formula	space group	case	functional	remark	result
cubic Sr<sub>3</sub>LaFe<sub>4</sub>O<sub>12</sub>	Im-3m	neutral C<sub>i</sub>, 40-atom host supercell	DFT-r2SCAN	-	DOS near E<sub>F</sub> (about ±0.4 eV) 0.248 states/eV per atom; spin polarization near E<sub>F</sub> -36.40 %; largest atomic spin magnetic moment 3.685 μB
tetragonal Ca<sub>2</sub>ZrPt<sub>3</sub>Ge<sub>4</sub>	P-4m2	-	MS-B86bl	-	DOS near E<sub>F</sub> (about ±0.4 eV) 0.444 states/eV per atom
SnSi6CGe6	P1	neutral Ge vacancy (site 6 of 6), 28-atom cell	DFT-r2SCAN	-	DOS near E<sub>F</sub> (about ±0.4 eV) 0.180 states/eV per atom
Au5AgGa2	I4/mcm	Pd substituting for Ag, 1 in 4	DFT-PBEsol	-	DOS near E<sub>F</sub> (about ±0.4 eV) 0.256 states/eV per atom
cubic Ti<sub>5</sub>Rh<sub>3</sub>	Im-3m	neutral Va<sub>Rh</sub>, 32-atom host supercell	DFT-HSE06	-	DOS near E<sub>F</sub> (about ±0.4 eV) 0.823 states/eV per atom
tetragonal Mg<sub>3</sub>Pt<sub>12</sub>Au	P4/mmm	Li<sub>Mg</sub> (site 1 of 2), 1/6 substitution	DFT-r2SCAN	-	DOS near E<sub>F</sub> (about ±0.4 eV) 0.764 states/eV per atom
A15 V3Pt	Pm-3n	Al substituting for Pt, 12.5% Al	DFT-HSE06	-	DOS near E<sub>F</sub> (about ±0.4 eV) 0.615 states/eV per atom
tetragonal Mg<sub>4</sub>Pd<sub>3</sub>In	P4/mmm	Ag<sub>Mg</sub>, 1/16 substitution	DFT-PBEsol	-	DOS near E<sub>F</sub> (about ±0.4 eV) 0.332 states/eV per atom
A15 Ta<sub>3</sub>Au	-	In<sub>Au</sub>, 1/8 substitution	vdW-DF3-opt2	-	DOS near E<sub>F</sub> (about ±0.4 eV) 1.084 states/eV per atom
ThSi2-type YSi<sub>2</sub>	-	Lu<sub>Y</sub>, 1/10 substitution	TPSS	-	DOS near E<sub>F</sub> (about ±0.4 eV) 0.422 states/eV per atom
rhombohedral HfTi<sub>3</sub>C<sub>2</sub>N<sub>2</sub>	R-3m	S<sub>N</sub>, 1/8 substitution	EV93	-	DOS near E<sub>F</sub> (about ±0.4 eV) 0.326 states/eV per atom
YSc2Hf3N6	C2/m	-	DFT-HSE06	-	DOS near E<sub>F</sub> (about ±0.4 eV) 0.197 states/eV per atom
L12 Ni<sub>3</sub>Ge	Pm-3m	-	GAM	-	DOS near E<sub>F</sub> (about ±0.4 eV) 0.829 states/eV per atom
rhombohedral Ir<sub>4</sub>Rh	R-3m	-	DFT-r2SCAN	-	DOS near E<sub>F</sub> (about ±0.4 eV) 0.983 states/eV per atom
D03 Fe3Ga	Fm-3m	Mo substituting for Ga, 1 in 8	r²SCAN+rVV10	doubtful	DOS near E<sub>F</sub> (about ±0.4 eV) 0.698 states/eV per atom; spin polarization near E<sub>F</sub> -48.89 %; net magnetic moment of the simulation cell (spin only) 59.48 μB; largest atomic spin magnetic moment 2.719 μB
monoclinic Mo<sub>9</sub>NiSi<sub>6</sub>	C2	-	optPBE-vdW	-	DOS near E<sub>F</sub> (about ±0.4 eV) 0.628 states/eV per atom
orthorhombic Ca<sub>2</sub>Pt<sub>3</sub>PdSi<sub>4</sub>	C222	neutral Va<sub>Pt</sub> (5-fold site), 30-atom host supercell	DFT-PBEsol	-	DOS near E<sub>F</sub> (about ±0.4 eV) 0.438 states/eV per atom
orthorhombic ordered InP<sub>0.875</sub>As<sub>0.125</sub>	Pmmm	neutral Va<sub>In</sub> (site 3 of 4), 32-atom host supercell	DFT-PBEsol	-	DOS near E<sub>F</sub> (about ±0.4 eV) 0.520 states/eV per atom
InAlBAs3	#6	-	TPSS	-	DOS near E<sub>F</sub> (about ±0.4 eV) 0.047 states/eV per atom
monoclinic Ni<sub>3</sub>Ge<sub>2</sub>	P2/c	As<sub>Ge</sub> (6-fold site), 1/12 substitution	DFT-HSE06	-	DOS near E<sub>F</sub> (about ±0.4 eV) 0.327 states/eV per atom
monoclinic Ti<sub>3</sub>Ta<sub>3</sub>Si<sub>4</sub>	C2	neutral Va<sub>Ti</sub> (site 1 of 2), 30-atom host supercell	DFT-PBEsol	doubtful: it relaxed to a cell whose proportions differ from the given one's by over 8%	DOS near E<sub>F</sub> (about ±0.4 eV) 0.479 states/eV per atom
monoclinic Sc<sub>3</sub>PTe	P2<sub>1</sub>/m	Br<sub>Te</sub>, 1/6 substitution	r²SCAN+SOC	-	DOS near E<sub>F</sub> (about ±0.4 eV) 0.753 states/eV per atom
tetragonal Fe<sub>6</sub>Co<sub>2</sub>PtNi	P4mm	Al<sub>Fe</sub> (next to 8 Fe), 16.7% Al doping	HISS	doubtful: it relaxed to a cell whose proportions differ from the given one's by over 8%	DOS near E<sub>F</sub> (about ±0.4 eV) 0.204 states/eV per atom; spin polarization near E<sub>F</sub> 3.10 %; net magnetic moment of the simulation cell (spin only) 21.11 μB; largest atomic spin magnetic moment 3.599 μB
theta-CuGa2	P4/mmm	Si substituting for Ga, 25% Si	v2-sregTM	-	DOS near E<sub>F</sub> (about ±0.4 eV) 0.255 states/eV per atom
hexagonal V<sub>3</sub>S<sub>4</sub>	P6<sub>3</sub>/m	-	SCAN+rVV10	-	DOS near E<sub>F</sub> (about ±0.4 eV) 0.497 states/eV per atom
Ir5In3	Cmmm	neutral Ir vacancy (site 1 of 3), 32-atom cell	DFT-PBEsol	-	DOS near E<sub>F</sub> (about ±0.4 eV) 0.774 states/eV per atom
tetragonal Ba<sub>2</sub>Ag<sub>3</sub>In<sub>4</sub>Ga	P-4m2	-	r²SCAN+SOC	-	DOS near E<sub>F</sub> (about ±0.4 eV) 0.518 states/eV per atom
PdCo3SiGe3	Cm	Cu substituting for Pd, 1 in 4	DFT-PBEsol	-	DOS near E<sub>F</sub> (about ±0.4 eV) 0.548 states/eV per atom
TiMo2GaC2	P63/mmc	-	SG4	-	DOS near E<sub>F</sub> (about ±0.4 eV) 0.441 states/eV per atom
tetragonal Pd<sub>5</sub>InSe	P4/mmm	Br<sub>Se</sub>, 1/4 substitution	DFT (LDA)	-	DOS near E<sub>F</sub> (about ±0.4 eV) 0.459 states/eV per atom
tetragonal Ru<sub>2</sub>NiB<sub>2</sub>	P4/mbm	neutral Va<sub>Ru</sub>, 40-atom host supercell	DFT (LDA)	-	DOS near E<sub>F</sub> (about ±0.4 eV) 0.636 states/eV per atom
monoclinic ordered Zr<sub>0.25</sub>Ti<sub>0.75</sub>Se<sub>3</sub>	Cm	-	rev-vdW-DF2	-	DOS near E<sub>F</sub> (about ±0.4 eV) 0.226 states/eV per atom; formation energy referenced to the P21/m phases of ZrSe<sub>3</sub> and TiSe<sub>3</sub> 7.836 meV atom⁻¹